Computed values

When Cs2LiVI6 in #164 (+3% uniaxial strain along [0001]) is calculated with r2SCAN, the electronic DOS in a window of about ±0.2 eV centered on the Fermi energy is 0.543 states/eV per atom, the spin polarisation near the Fermi level is 99.96 %, the largest local magnetic moment (spin contribution) is 2.053 Bohr magnetons, the strain-induced change in total energy is 2.515 meV/atom and the uniaxial stress σ (positive in tension) is 0.639 GPa. When RuGaH6 in #148 is calculated with LDA, the electronic DOS in a window of about ±0.2 eV centered on the Fermi energy is 0.623 states/eV per atom, the spin polarisation near the Fermi level is -86.26 % and the largest local magnetic moment (spin contribution) is 0.732 Bohr magnetons. We ran LDA on WPtS3Te in P3m1 and found that its electronic DOS in a window of about ±0.2 eV centered on the Fermi energy is 0.457 states/eV per atom. When Nb5Cr in #65 is calculated with r2SCAN, the electronic DOS in a window of about ±0.2 eV centered on the Fermi energy is 1.206 states/eV per atom. When NbZrW2C4 in P2/m is calculated with OFR2, the electronic DOS in a window of about ±0.2 eV centered on the Fermi energy is 0.357 states/eV per atom. When CsGaCl3 in #221 (started as P1) is calculated with PBEsol, the electronic DOS in a window of about ±0.2 eV centered on the Fermi energy is 0.173 states/eV per atom, the G_VRH is 16.87 GPa, the Hill Young's modulus E_H is 43.79 GPa, the C11 is 59.02 GPa, the C12 is 24.71 GPa and the C44 is 16.68 GPa. When NbPtTe4 in P2/m is calculated with rev-vdW-DF2, the electronic DOS in a window of about ±0.2 eV centered on the Fermi energy is 0.679 states/eV per atom. We ran r²SCAN+rVV10 on 1T-TiSe2 in P-3m1 (+0.75% uniaxial strain along [11-20]) and found that its electronic DOS in a window of about ±0.2 eV centered on the Fermi energy is 0.229 states/eV per atom and its mean Fermi speed is 3.207 10⁵ m/s. When Co2Pt3 in #12 is calculated with MS0, the electronic DOS in a window of about ±0.2 eV centered on the Fermi energy is 0.584 states/eV per atom, the spin polarisation near the Fermi level is -10.42 % and the largest local magnetic moment (spin contribution) is 2.176 Bohr magnetons. When LaMo2SiGeC in #99 is calculated with vdW-DF2, the electronic DOS in a window of about ±0.2 eV centered on the Fermi energy is 0.547 states/eV per atom. We ran PBEsol on RbTmO2 in R-3m and found that its electronic DOS in a window of about ±0.2 eV centered on the Fermi energy is 1.542 states/eV per atom, its mean Fermi speed is 0.338 10⁵ m/s, its spin polarisation near the Fermi level is -100 % and its largest local magnetic moment (spin contribution) is 1.801 Bohr magnetons. When BaSrRhSn in #160 is calculated with r²SCAN-L, the electronic DOS in a window of about ±0.2 eV centered on the Fermi energy is 1.053 states/eV per atom and the mean Fermi speed is 2.757 10⁵ m/s. When TaNbPt in #129 is calculated with LDA, the electronic DOS in a window of about ±0.2 eV centered on the Fermi energy is 0.793 states/eV per atom. We ran r²SCAN+rVV10 on HfTaS2Se2 in #12 and found that its electronic DOS in a window of about ±0.2 eV centered on the Fermi energy is 0.353 states/eV per atom. When NiCu in Pm-3m (on the lattice of IrCu) is calculated with r2SCAN, the electronic DOS in a window of about ±0.2 eV centered on the Fermi energy is 1.137 states/eV per atom, the mean Fermi speed is 2.985 10⁵ m/s, the spin polarisation near the Fermi level is -65.89 % and the largest local magnetic moment (spin contribution) is 0.536 Bohr magnetons. When layered perovskite distrontium ruthenate (at 15 GPa) is calculated with MS2, the electronic DOS in a window of about ±0.2 eV centered on the Fermi energy is 0.440 states/eV per atom. When LaTa2Ge2 in I4/mmm is calculated with TPSS, the electronic DOS in a window of about ±0.2 eV centered on the Fermi energy is 0.333 states/eV per atom. When D022 niobium trialuminide is calculated with HSE06, the electronic DOS in a window of about ±0.2 eV centered on the Fermi energy is 0.091 states/eV per atom. We ran v2-sregTM on ZrSnSe2Te2 in #164 (+1.5% biaxial strain in the (0001) plane) and found that its electronic DOS in a window of about ±0.2 eV centered on the Fermi energy is 0.239 states/eV per atom. We ran PBEsol on TiVN2 in #12 and found that its electronic DOS in a window of about ±0.2 eV centered on the Fermi energy is 0.383 states/eV per atom. When Hg2SiGe2 in #8 (on the lattice of Sn2SiGe2) is calculated with r2SCAN, the electronic DOS in a window of about ±0.2 eV centered on the Fermi energy is 0.403 states/eV per atom. When Nb2V3Mo2 in #166 is calculated with vdW-DF2, the electronic DOS in a window of about ±0.2 eV centered on the Fermi energy is 1.174 states/eV per atom. When TaRu in P4/nmm is calculated with PBEsol+SOC, the electronic DOS in a window of about ±0.2 eV centered on the Fermi energy is 0.892 states/eV per atom. When tin sesquiselenide in #166 is calculated with vdW-DF3-opt1, the electronic DOS in a window of about ±0.2 eV centered on the Fermi energy is 0.415 states/eV per atom.